With r2SCAN + spin-orbit coupling, we obtain for IrBiP (P21/c, #14) (remark: The undoped crystal's own electrons and holes change the coefficient by 10 μV/K or more up to 10¹⁸ per cm³ at 300 K, up to 10¹⁹ at 600 K and up to 10²⁰ at 900 K, and the second set's often at heavier doping and lower temperature too. Those values, of which some even have their sign reversed, hang on the gap, and on giving electrons and holes the same relaxation time. r2SCAN usually makes a gap too narrow. HSE06 gives these bands a gap of 0.44 eV) a thermopower S (undoped, T = 300 K) of 56 uV/K, a thermopower S (undoped, T = 600 K) of 22 uV/K and a thermopower S (undoped, T = 900 K) of -5 uV/K.
With r2SCAN + spin-orbit coupling, we obtain for BaCu2SiTe4 (I222) (remark: The undoped crystal's own electrons and holes change the coefficient by 10 μV/K or more up to 10¹⁹ per cm³ at 300 K, up to 10¹⁹ at 600 K and up to 10²⁰ at 900 K, and the second set's often at heavier doping and lower temperature too. Those values, of which some even have their sign reversed, hang on the gap, and on giving electrons and holes the same relaxation time. r2SCAN usually makes a gap too narrow. HSE06 gives these bands a gap of 0.59 eV) a thermopower S (undoped, T = 300 K) of -49 uV/K, a thermopower S (undoped, T = 600 K) of -35 uV/K and a thermopower S (undoped, T = 900 K) of -35 uV/K.
Calculations on SrCdGe (Pnma, #62) with r2SCAN + spin-orbit coupling (remark: The undoped crystal's own electrons and holes change the coefficient by 10 μV/K or more up to 10²⁰ per cm³ at 300 K, up to 10²⁰ at 600 K and up to 10²¹ at 900 K, and the second set's often at heavier doping and lower temperature too. Those values, of which some even have their sign reversed, hang on the overlap, and on giving electrons and holes the same relaxation time. r2SCAN can close a real gap. HSE06 gives these bands no gap) yield a thermopower S (undoped, T = 300 K) of -24 uV/K, a thermopower S (undoped, T = 600 K) of -31 uV/K and a thermopower S (undoped, T = 900 K) of -35 uV/K.
With r2SCAN + spin-orbit coupling, we obtain for CaCu2Ge2 (I4/mmm, #139) (remark: The undoped crystal's own electrons and holes change the coefficient by 10 μV/K or more up to 10²¹ per cm³ at 300 K, up to 10²¹ at 600 K and up to 10²¹ at 900 K, and the second set's often at heavier doping and lower temperature too. Those values hang on the overlap, and on giving electrons and holes the same relaxation time. r2SCAN can close a real gap) a Seebeck tensor component Saa at 300 K without doping of 0 uV/K, a Seebeck tensor component Saa at 600 K without doping of 0 uV/K, a Seebeck tensor component Saa at 900 K without doping of 0 uV/K, a thermoelectric power of the undoped crystal parallel to the c axis at 300 K of 4 uV/K, a thermoelectric power of the undoped crystal parallel to the c axis at 600 K of 8 uV/K and a thermoelectric power of the undoped crystal parallel to the c axis at 900 K of 11 uV/K.
With HSE06 + spin-orbit coupling, we obtain for Ca2ZnPN (P21/m) a thermopower S (undoped, T = 900 K) of 519 uV/K.
Calculations on alpha-TiNI (Pmmn) with r2SCAN + spin-orbit coupling (remark: The undoped crystal's own electrons and holes change the coefficient by 10 μV/K or more up to 10¹⁹ per cm³ at 300 K, up to 10²⁰ at 600 K and up to 10²⁰ at 900 K, and the second set's often at heavier doping and lower temperature too. Those values, of which some even have their sign reversed, hang on the gap, and on giving electrons and holes the same relaxation time. r2SCAN usually makes a gap too narrow. HSE06 gives these bands a gap of 0.47 eV) yield a Seebeck tensor component Saa at 300 K without doping of -11 uV/K, a Seebeck tensor component Saa at 600 K without doping of 42 uV/K, a Seebeck tensor component Saa at 900 K without doping of 89 uV/K, a thermopower S (undoped, b direction, 300 K) of -64 uV/K, a thermopower S (undoped, b direction, 600 K) of -91 uV/K and a thermopower S (undoped, b direction, 900 K) of -98 uV/K.
With r2SCAN + spin-orbit coupling, we obtain for orthorhombic Ga2Se3 (remark: The undoped crystal's own electrons and holes change the coefficient by 10 μV/K or more up to 10¹⁸ per cm³ at 900 K, and the second set's often at heavier doping and lower temperature too. Those values hang on the gap, and on giving electrons and holes the same relaxation time. r2SCAN usually makes a gap too narrow. HSE06 gives these bands a gap of 1.61 eV) a Seebeck tensor component Saa at 600 K without doping of -296 uV/K, a Seebeck tensor component Saa at 900 K without doping of -192 uV/K, a thermopower S (undoped, b direction, 600 K) of -904 uV/K, a thermopower S (undoped, b direction, 900 K) of -646 uV/K, a thermoelectric power of the undoped crystal parallel to the c axis at 600 K of -815 uV/K and a thermoelectric power of the undoped crystal parallel to the c axis at 900 K of -585 uV/K.
Calculations on CaZnSn (P63/mmc, #194) with HSE06 + spin-orbit coupling yield a thermopower S (undoped, T = 300 K) of -34 uV/K, a thermopower S (undoped, T = 600 K) of -55 uV/K and a thermopower S (undoped, T = 900 K) of -63 uV/K.